Simulation summary

We ran r2SCAN on cubic Ti4CoNi in F-43m and found that its electrons per atom (filled shells, Ti 3d) is 2.9, its band centre from the Fermi level (filled shells, Ti 3d) is -1.79 eV, its electrons per atom (filled shells, Co 3d) is 7.9, its band centre from the Fermi level (filled shells, Co 3d) is -2.27 eV, its electrons per atom (filled shells, Ni 3d) is 8.8 and its band centre from the Fermi level (filled shells, Ni 3d) is -2.43 eV.

When monoclinic Tl2PbThSe4 in P2/m is calculated with r2SCAN+rVV10, the electrons per atom (filled shells, Th 6d) is 2.3, the electrons per atom (filled shells, Th 5f) is 0.6, the band centre from the valence band top (filled shells, Th 5f) is -1.71 eV, the electrons per atom (filled shells, Se 4p) is 4.5 and the band centre from the valence band top (filled shells, Se 4p) is -2.37 eV.

When cubic TaV4W in F-43m is calculated with r2SCAN, the electrons per atom (filled shells, Ta 5d) is 4.0, the band centre from the Fermi level (filled shells, Ta 5d) is -1.79 eV, the electrons per atom (filled shells, V 3d) is 4.0, the band centre from the Fermi level (filled shells, V 3d) is -1.45 eV, the electrons per atom (filled shells, W 5d) is 4.9 and the band centre from the Fermi level (filled shells, W 5d) is -1.91 eV.

We ran r2SCAN+U on triclinic MgTi3V5O16 in P1 and found that its electrons per atom (filled shells, Ti 3d) is 1.9, its band centre from the valence band top (filled shells, Ti 3d) is -5.11 eV, its electrons per atom (filled shells, V 3d) is 3.0, its band centre from the valence band top (filled shells, V 3d) is -3.30 eV, its electrons per atom (filled shells, O 2p) is 4.9 and its band centre from the valence band top (filled shells, O 2p) is -4.37 eV.

When monoclinic FrNa4I5 in C2/m is calculated with r2SCAN+rVV10, the electrons per atom (filled shells, I 5p) is 5.7 and the band centre from the valence band top (filled shells, I 5p) is -0.83 eV.

We ran r2SCAN+rVV10 on tetragonal Ra(OH)Br·2H2O in P4/nmm and found that its electrons per atom (filled shells, O 2p) is 5.1, its band centre from the valence band top (filled shells, O 2p) is -2.66 eV, its electrons per atom (filled shells, H 1s) is 0.4, its band centre from the valence band top (filled shells, H 1s) is -5.97 eV, its electrons per atom (filled shells, Br 4p) is 5.8 and its band centre from the valence band top (filled shells, Br 4p) is -0.85 eV.

We ran r2SCAN on orthorhombic Cs3VO4 in Pnma and found that its electrons per atom (filled shells, Cs 5p) is 5.9, its band centre from the valence band top (filled shells, Cs 5p) is -6.99 eV, its electrons per atom (filled shells, V 3d) is 3.0, its band centre from the valence band top (filled shells, V 3d) is -2.33 eV, its electrons per atom (filled shells, O 2p) is 5.0 and its band centre from the valence band top (filled shells, O 2p) is -1.32 eV.

We ran r2SCAN+rVV10 on orthorhombic Rb3PtO2 in Pnnm and found that its electrons per atom (filled shells, Rb 4p) is 5.9, its band centre from the valence band top (filled shells, Rb 4p) is -12.12 eV, its electrons per atom (filled shells, Pt 5d) is 8.6, its band centre from the valence band top (filled shells, Pt 5d) is -2.67 eV, its electrons per atom (filled shells, O 2p) is 5.1 and its band centre from the valence band top (filled shells, O 2p) is -3.37 eV.

When K2Np3O8(TeO3)2 in P-1 is calculated with r2SCAN+U, the electrons per atom (filled shells, K 3p) is 6.0, the band centre from the valence band top (filled shells, K 3p) is -11.43 eV, the electrons per atom (filled shells, Np 6d) is 1.6, the band centre from the valence band top (filled shells, Np 6d) is -3.44 eV, the electrons per atom (filled shells, Np 5f) is 3.6 and the band centre from the valence band top (filled shells, Np 5f) is -1.54 eV.

When monoclinic Sr2GdRuO6 in P2_1/c is calculated with r2SCAN, the electrons per atom (filled shells, O 2p) is 5.0 and the band centre from the valence band top (filled shells, O 2p) is -2.51 eV.

When monoclinic Pd2SbTe2 in C2/m is calculated with r2SCAN, the electrons per atom (filled shells, Pd 4d) is 9.3, the band centre from the Fermi level (filled shells, Pd 4d) is -3.28 eV, the electrons per atom (filled shells, Sb 5s) is 1.7, the band centre from the Fermi level (filled shells, Sb 5s) is -9.59 eV, the electrons per atom (filled shells, Sb 5p) is 3.2 and the band centre from the Fermi level (filled shells, Sb 5p) is -3.76 eV.

When cubic MgCd3O4 in P-43m is calculated with r2SCAN, the electrons per atom (filled shells, Cd 4d) is 9.9, the band centre from the valence band top (filled shells, Cd 4d) is -6.31 eV, the electrons per atom (filled shells, O 2p) is 5.4 and the band centre from the valence band top (filled shells, O 2p) is -1.69 eV.

When rhombohedral MgRuIr2Ga4 in R-3m is calculated with r2SCAN, the electrons per atom (filled shells, Ru 4d) is 7.6, the band centre from the Fermi level (filled shells, Ru 4d) is -2.28 eV, the electrons per atom (filled shells, Ir 5d) is 8.2, the band centre from the Fermi level (filled shells, Ir 5d) is -2.95 eV, the electrons per atom (filled shells, Ga 4s) is 1.1 and the band centre from the Fermi level (filled shells, Ga 4s) is -7.75 eV.

We ran r2SCAN on orthorhombic BaRhSn2 in Cmcm and found that its electrons per atom (filled shells, Ba 5p) is 6.0, its band centre from the Fermi level (filled shells, Ba 5p) is -13.89 eV, its electrons per atom (filled shells, Rh 4d) is 8.6, its band centre from the Fermi level (filled shells, Rh 4d) is -2.20 eV, its electrons per atom (filled shells, Sn 5s) is 1.5 and its band centre from the Fermi level (filled shells, Sn 5s) is -7.31 eV.

We ran r2SCAN on NiAs-type NiTe in P6_3/mmc and found that its electrons per atom (filled shells, Ni 3d) is 8.9, its band centre from the Fermi level (filled shells, Ni 3d) is -2.22 eV, its electrons per atom (filled shells, Te 5s) is 1.9, its band centre from the Fermi level (filled shells, Te 5s) is -12.39 eV, its electrons per atom (filled shells, Te 5p) is 4.3 and its band centre from the Fermi level (filled shells, Te 5p) is -4.47 eV.

When tetragonal Mg5ZrAg4 in P4/mmm is calculated with r2SCAN, the electrons per atom (filled shells, Zr 4d) is 3.5, the band centre from the Fermi level (filled shells, Zr 4d) is -1.19 eV, the electrons per atom (filled shells, Ag 4d) is 9.9 and the band centre from the Fermi level (filled shells, Ag 4d) is -5.34 eV.